Computed values

- monoclinic KNaZn<sub>3</sub>O<sub>4</sub> in Cm: r²SCAN ρ 4.45 g/cc, formation energy with respect to competing phases 7 meV/atom, cohesive energy 3.55 eV per atom
- triclinic Li<sub>4</sub>MnFe<sub>3</sub>(BO<sub>3</sub>)<sub>4</sub> in P1: r²SCAN ρ 3.51 g/cc, formation energy with respect to competing phases 64 meV/atom, cohesive energy 5.60 eV per atom
- monoclinic PaCF in C2/m: r²SCAN ρ 10.19 g/cc, cohesive energy 6.96 eV per atom
- Na2CdCl4 in Pbam: r²SCAN ρ 3.02 g/cc, formation energy with respect to competing phases 5 meV/atom, cohesive energy 2.99 eV per atom
- tetragonal Ba<sub>8</sub>As<sub>5</sub>H in I-4: r²SCAN ρ 4.97 g/cc, formation energy with respect to competing phases 14 meV/atom, cohesive energy 3.62 eV per atom
- tetragonal Y<sub>2</sub>Ru in I4/mcm: r²SCAN ρ 6.31 g/cc, formation energy with respect to competing phases 29 meV/atom, cohesive energy 5.15 eV per atom, total density of states (TDOS) at E<sub>F</sub> 0.61 per eV per atom
- tetragonal FePt<sub>2</sub> in I4<sub>1</sub>/amd: r²SCAN ρ 17.09 g/cc, formation energy with respect to competing phases 5 meV/atom, cohesive energy 5.65 eV per atom, total density of states (TDOS) at E<sub>F</sub> 0.65 per eV per atom
- tetragonal Ca<sub>3</sub>UAs<sub>4</sub> in I4/mmm: r²SCAN+rVV10 ρ 5.43 g/cc, formation energy with respect to competing phases 107 meV/atom, cohesive energy 4.31 eV per atom
- monoclinic MgCo<sub>3</sub>O<sub>6</sub> in C2/m: r²SCAN ρ 5.10 g/cc, formation energy with respect to competing phases 23 meV/atom, cohesive energy 4.89 eV per atom, total density of states (TDOS) at E<sub>F</sub> 0.27 per eV per atom
- orthorhombic AgSbTe in Pnma: r²SCAN+rVV10 ρ 6.06 g/cc, formation energy with respect to competing phases 64 meV/atom, cohesive energy 2.84 eV per atom
- triclinic nickel metavanadate: r²SCAN+U ρ 4.36 g/cc, formation energy with respect to competing phases -1 meV/atom
- orthorhombic InAsSe in Pnma: r²SCAN ρ 5.26 g/cc, formation energy with respect to competing phases 43 meV/atom, cohesive energy 3.02 eV per atom
- orthorhombic HfPdAl in Amm2: r²SCAN ρ 10.25 g/cc, formation energy with respect to competing phases 81 meV/atom, cohesive energy 5.37 eV per atom, total density of states (TDOS) at E<sub>F</sub> 0.58 per eV per atom
- hexagonal CN in P6<sub>3</sub>/mmc: r²SCAN ρ 1.85 g/cc, formation energy with respect to competing phases 312 meV/atom, cohesive energy 5.90 eV per atom
- orthorhombic Na<sub>2</sub>CuAs in Cmcm: r²SCAN+rVV10 ρ 3.76 g/cc, formation energy with respect to competing phases -28 meV/atom, cohesive energy 2.81 eV per atom
- trigonal ScAl<sub>2</sub>F<sub>9</sub> in P-3m1: r²SCAN ρ 2.85 g/cc, formation energy with respect to competing phases 15 meV/atom, cohesive energy 5.58 eV per atom
- CaB2C6 in Fmm2: r²SCAN ρ 2.17 g/cc, formation energy with respect to competing phases 42 meV/atom, cohesive energy 6.89 eV per atom
- monoclinic Nd<sub>2</sub>OsSi<sub>2</sub> in C2/m: r²SCAN+rVV10 ρ 8.30 g/cc, formation energy with respect to competing phases 0 meV/atom, total density of states (TDOS) at E<sub>F</sub> 0.49 per eV per atom
- orthorhombic Ti<sub>2</sub>Cr<sub>4</sub>Si<sub>5</sub> in Ibam: r²SCAN ρ 5.28 g/cc, formation energy with respect to competing phases -42 meV/atom, cohesive energy 4.72 eV per atom, total density of states (TDOS) at E<sub>F</sub> 0.56 per eV per atom
- orthorhombic ordered Sb<sub>2</sub>Se<sub>1.5</sub>S<sub>1.5</sub> in Pmc2<sub>1</sub>: r²SCAN+rVV10 ρ 5.26 g/cc, formation energy with respect to competing phases 7 meV/atom, cohesive energy 3.15 eV per atom
- tetragonal Li<sub>3</sub>RhAl<sub>4</sub> in I4/mmm: r²SCAN ρ 3.43 g/cc, formation energy with respect to competing phases 42 meV/atom, cohesive energy 3.49 eV per atom, total density of states (TDOS) at E<sub>F</sub> 0.24 per eV per atom
- tetragonal LiSc<sub>4</sub>O<sub>5</sub> in I4/m: r²SCAN ρ 4.22 g/cc, formation energy with respect to competing phases 47 meV/atom, cohesive energy 6.37 eV per atom, total density of states (TDOS) at E<sub>F</sub> 0.29 per eV per atom
- tetragonal Ti<sub>5</sub>VFe<sub>4</sub> in P4/mmm: r²SCAN ρ 6.42 g/cc, formation energy with respect to competing phases 9 meV/atom, cohesive energy 4.85 eV per atom, total density of states (TDOS) at E<sub>F</sub> 0.46 per eV per atom
- D023 HfAl3 in I4/mmm: revTPSS ρ 6.42 g/cc, total density of states (TDOS) at E<sub>F</sub> 0.29 per eV per atom; vs experiment: density 6.31 g/cm³ (X-ray)
- monoclinic Sc<sub>2</sub>SCl<sub>2</sub> in C2/m: r²SCAN ρ 2.98 g/cc, formation energy with respect to competing phases -12 meV/atom, total density of states (TDOS) at E<sub>F</sub> 0.42 per eV per atom
- rhombohedral ordered In<sub>0.5</sub>Ga<sub>0.5</sub>As<sub>0.5</sub>P<sub>0.5</sub> in R3m: r²SCAN ρ 4.97 g/cc, formation energy with respect to competing phases 90 meV/atom, cohesive energy 3.24 eV per atom
- tetragonal Fe<sub>5</sub>Co<sub>4</sub> in I4/mmm: r²SCAN ρ 8.29 g/cc, formation energy with respect to competing phases 6 meV/atom, cohesive energy 4.89 eV per atom, total density of states (TDOS) at E<sub>F</sub> 0.33 per eV per atom
- ErScO3 in Pnma: HSE06 ρ 7.20 g/cc, formation energy with respect to competing phases 41 meV/atom
- Pb3TiO5 in P21: r²SCAN+rVV10 ρ 8.02 g/cc, formation energy with respect to competing phases 47 meV/atom, cohesive energy 5.13 eV per atom
- monoclinic BaMn<sub>2</sub>Fe<sub>4</sub>O<sub>11</sub> in Cc: r²SCAN+U ρ 5.47 g/cc, formation energy with respect to competing phases -15 meV/atom
- monoclinic yttrium disulfide in P2<sub>1</sub>/c: r²SCAN ρ 4.19 g/cc, formation energy with respect to competing phases 17 meV/atom, cohesive energy 5.33 eV per atom; vs experiment: YS2 (phase not stated): density 4.35 g/cm³ (x-ray)
- MgO in Fm-3m: r²SCAN ρ 3.60 g/cc, cohesive energy 5.25 eV per atom; vs experiment: density 3.6 g/cm³ (periclase, 298 K), cohesive energy 238.9 kcal/mol (enthalpy of atomisation at 298 K)